Calculated properties

[DD-PBE0 on HSE06 geometries] theta-Al2O3 (C2/m), vacancy of O next to a vacancy of O, charge -1, spin 1/2, on the O site with 3 Al at a mean 1.83 Å and the O site with 3 Al at a mean 1.79 Å, about C1 symmetry, nucleus: O with 3 Al at 1.79 to 1.87 Å, 4.2 Å from the atom with the most spin: ¹⁷O hyperfine coupling (A_xx + A_yy + A_zz)/3 = -38.2 MHz, uniaxial hyperfine constant b of the oxygen-17 nucleus (A∥ = a + 2b) = -3.01 MHz, e²qQ/h for ¹⁷O = 2.52 MHz, net unpaired spin inside the atomic Voronoi polyhedron = 0.024 electrons
[PBEsol on HSE06 geometries] rock-salt MgO, Ti-for-Mg substitution adjacent to a B-for-Mg substitution (Ti_{Mg}–B_{Mg}), charge -1, spin 1, about Cs symmetry, nucleus: O with 5 Mg at 1.98 to 2.06 Å, 4.7 Å from the atom with the most spin: ¹⁷O hyperfine coupling (A_xx + A_yy + A_zz)/3 = -4.31 MHz, uniaxial hyperfine constant b of the oxygen-17 nucleus (A∥ = a + 2b) = -0.60 MHz, e²qQ/h for ¹⁷O = 1.42 MHz, net unpaired spin inside the atomic Voronoi polyhedron = 0.010 electrons
[HSE06] monoclinic HfO2, N interstitial adjacent to a Ta-for-Hf substitution (N_{i}–Ta_{Hf}), charge +1, spin 1/2, about C1 symmetry, nucleus: O with 2 Hf at 2.07 Å and 1 Ta at 2.09 Å, 2.61 Å from the atom with the most spin (remark: this charge is never the stable one): ¹⁷O hyperfine coupling (A_xx + A_yy + A_zz)/3 = -7.86 MHz, uniaxial hyperfine constant b of the oxygen-17 nucleus (A∥ = a + 2b) = -4.52 MHz, net unpaired spin inside the atomic Voronoi polyhedron = 0.025 electrons, integrated s spin density inside the atomic PAW sphere = 0.001 electrons, N_p↑ − N_p↓ in the atom's PAW sphere = 0.021 electrons
[DD-PBE0 on HSE06 geometries] ordered Hf0.5Zr0.5O2 (Pc), W-for-Hf substitution adjacent to an Al-for-Zr substitution (W_{Hf}–Al_{Zr}), polar orthorhombic phase, Hf and Zr in alternate (001) planes, charge -3, spin 1, about C1 symmetry, nucleus: O with 1 Hf at 2.03 Å, 1 Zr at 2.08 Å and 1 W at 2.10 Å, 2.1 Å from the atom with the most spin: ¹⁷O hyperfine coupling (A_xx + A_yy + A_zz)/3 = 2.95 MHz, uniaxial hyperfine constant b of the oxygen-17 nucleus (A∥ = a + 2b) = 2.35 MHz, net unpaired spin inside the atomic Voronoi polyhedron = 0.074 electrons
[r2SCAN on HSE06 geometries] m-ZrO2, H interstitial adjacent to a Sc-for-Zr substitution (H_{i}–Sc_{Zr}), charge +1, spin 1/2, about C1 symmetry, nucleus: O with 3 Zr at 2.06 to 2.17 Å, 2.8 Å from the atom with the most spin (remark: a lower, rearranged state exists; in a test radical the isotropic part was over 25% off the all-electron value): ¹⁷O hyperfine coupling (A_xx + A_yy + A_zz)/3 = -5.94 MHz, uniaxial hyperfine constant b of the oxygen-17 nucleus (A∥ = a + 2b) = -6.45 MHz
[HSE06] tetragonal HfSiO4 (I4_1/amd), O vacancy adjacent to Si on the Hf site (V_{O}–Si_{Hf}), charge -1, spin 1/2, about C1 symmetry, nucleus: O with 2 Si at 1.66 to 1.74 Å and 1 Hf at 2.30 Å, 1.74 Å from the atom with the most spin: ¹⁷O hyperfine coupling (A_xx + A_yy + A_zz)/3 = -56.9 MHz, uniaxial hyperfine constant b of the oxygen-17 nucleus (A∥ = a + 2b) = -7.10 MHz, e²qQ/h for ¹⁷O = -5.11 MHz, quadrupole asymmetry parameter = 0.67, net unpaired spin inside the atomic Voronoi polyhedron = 0.043 electrons, integrated s spin density inside the atomic PAW sphere = 0.006 electrons
[PBEsol on HSE06 geometries] cubic Y2O3, Si-for-Y substitution adjacent to an Al-for-Y substitution (Si_{Y}–Al_{Y}), charge 0, spin 1/2, on the Y site with 6 O at a mean 2.28 Å and the Y site with 6 O at a mean 2.28 Å, about C1 symmetry, nucleus: O with 4 Y at 2.23 to 2.29 Å, 4.26 Å from the atom with the most spin (remark: this charge is never the stable one): ¹⁷O hyperfine coupling (A_xx + A_yy + A_zz)/3 = -15.5 MHz, uniaxial hyperfine constant b of the oxygen-17 nucleus (A∥ = a + 2b) = -2.73 MHz, e²qQ/h for ¹⁷O = -0.99 MHz, net unpaired spin inside the atomic Voronoi polyhedron = 0.058 electrons
[PBEsol on HSE06 geometries] monoclinic Ga2O3, Te-for-O substitution (Te_{O}), charge +1, spin 1/2, on the O site with 3 Ga at a mean 1.91 Å, about Cs symmetry, nucleus: O with 4 Ga at 1.87 to 2.14 Å, 3.09 Å from the atom with the most spin (remark: this charge is never the stable one): ¹⁷O hyperfine coupling (A_xx + A_yy + A_zz)/3 = -14.0 MHz, uniaxial hyperfine constant b of the oxygen-17 nucleus (A∥ = a + 2b) = -4.06 MHz, e²qQ/h for ¹⁷O = -1.83 MHz, net unpaired spin inside the atomic Voronoi polyhedron = 0.026 electrons
[HSE06] α-quartz GeO2, H interstitial adjacent to a Hf-for-Ge substitution (H_{i}–Hf_{Ge}), charge 0, spin 1/2, about C1 symmetry, nucleus: O with 1 H at 0.98 Å, 1 Hf at 2.02 Å and 1 Ge at 2.18 Å, 2.18 Å from the atom with the most spin (remark: this charge is never the stable one): ¹⁷O hyperfine coupling (A_xx + A_yy + A_zz)/3 = -148 MHz, uniaxial hyperfine constant b of the oxygen-17 nucleus (A∥ = a + 2b) = -25.1 MHz, e²qQ/h for ¹⁷O = -5.78 MHz, quadrupole asymmetry parameter = 0.39, net unpaired spin inside the atomic Voronoi polyhedron = 0.157 electrons, integrated s spin density inside the atomic PAW sphere = 0.017 electrons
[HSE06] rutile SnO2 (P4_2/mnm), vanadium-for-Sn substitution, charge 0, spin 1/2, about D2h symmetry, nucleus: O with 1 V at 1.97 Å and 2 Sn at 2.08 Å, 1.97 Å from the atom with the most spin, mean of 4 alike: ¹⁷O hyperfine coupling (A_xx + A_yy + A_zz)/3 = 5.39 MHz, uniaxial hyperfine constant b of the oxygen-17 nucleus (A∥ = a + 2b) = -2.30 MHz, e²qQ/h for ¹⁷O = 4.87 MHz, quadrupole asymmetry parameter = 0.24, net unpaired spin inside the atomic Voronoi polyhedron = -0.001 electrons, integrated s spin density inside the atomic PAW sphere = -0.001 electrons
[DD-PBE0 on HSE06 geometries] alpha-quartz SiO2, Hf-for-Si substitution adjacent to an Al-for-Si substitution (Hf_{Si}–Al_{Si}), charge 0, spin 1/2, about C1 symmetry, nucleus: O with 2 Si at 1.61 to 1.62 Å, 4.75 Å from the atom with the most spin (remark: HSE06, which gave the structure, may spread the hole too far): ¹⁷O hyperfine coupling (A_xx + A_yy + A_zz)/3 = -0.60 MHz, uniaxial hyperfine constant b of the oxygen-17 nucleus (A∥ = a + 2b) = -2.34 MHz, e²qQ/h for ¹⁷O = -5.32 MHz, net unpaired spin inside the atomic Voronoi polyhedron = 0.011 electrons
[r2SCAN on HSE06 geometries] Si2N2O (Cmc21), Ni on Si's site, charge +1, spin 5/2, about C1 symmetry, nucleus: O with 1 Si at 1.61 Å and 1 Ni at 1.75 Å, 1.75 Å from the atom with the most spin (remark: in a test radical the isotropic part was over 25% off the all-electron value): ¹⁷O hyperfine coupling (A_xx + A_yy + A_zz)/3 = -17.0 MHz, uniaxial hyperfine constant b of the oxygen-17 nucleus (A∥ = a + 2b) = -3.16 MHz
[r2SCAN on HSE06 geometries] antiferrodistortive SrTiO3, W-for-Ti substitution (W_{Ti}), charge +1, spin 1/2, about C1 symmetry, nucleus: O with 1 Ti at 1.95 Å, 1 W at 1.97 Å and 2 Sr at 2.74 to 2.76 Å, 1.97 Å from the atom with the most spin (remark: some of the distortion may be the host's own; in a test radical the isotropic part was over 25% off the all-electron value): ¹⁷O hyperfine coupling (A_xx + A_yy + A_zz)/3 = 1.93 MHz, uniaxial hyperfine constant b of the oxygen-17 nucleus (A∥ = a + 2b) = -0.72 MHz
[DD-PBE0 on HSE06 geometries] hexagonal La2O3 (P-3m1), N on O's site next to N on O's site, charge +3, spin 1/2, on the O site with 4 La at a mean 2.39 Å and the O site with 4 La at a mean 2.39 Å, about Ci symmetry, nucleus: O with 6 La at 2.35 to 2.87 Å, 4.58 Å from the atom with the most spin, mean of 2 alike: ¹⁷O hyperfine coupling (A_xx + A_yy + A_zz)/3 = -0.84 MHz, uniaxial hyperfine constant b of the oxygen-17 nucleus (A∥ = a + 2b) = -0.75 MHz, e²qQ/h for ¹⁷O = 1.30 MHz, net unpaired spin inside the atomic Voronoi polyhedron = 0.003 electrons
[PBEsol on HSE06 geometries] anatase (TiO2), N-for-O substitution adjacent to a N-for-O substitution (N_{O}–N_{O}), charge -1, spin 1/2, about C1 symmetry, nucleus: O with 3 Ti at 1.92 to 2.00 Å, 2.53 Å from the atom with the most spin (remark: this charge is never the stable one): ¹⁷O hyperfine coupling (A_xx + A_yy + A_zz)/3 = -0.80 MHz, uniaxial hyperfine constant b of the oxygen-17 nucleus (A∥ = a + 2b) = -2.69 MHz, e²qQ/h for ¹⁷O = -0.75 MHz, net unpaired spin inside the atomic Voronoi polyhedron = 0.018 electrons
[r2SCAN on HSE06 geometries] wurtzite ZnO (P6_3mc), Li-for-Zn substitution adjacent to a Cu-for-Zn substitution (Li_{Zn}–Cu_{Zn}), charge -1, spin 1/2, about Cs symmetry, nucleus: O with 3 Zn at 1.96 to 1.97 Å and 1 Cu at 2.01 Å, 2.01 Å from the atom with the most spin, mean of 2 alike (remark: in a test radical the isotropic part was over 25% off the all-electron value): ¹⁷O hyperfine coupling (A_xx + A_yy + A_zz)/3 = -13.9 MHz, uniaxial hyperfine constant b of the oxygen-17 nucleus (A∥ = a + 2b) = -7.93 MHz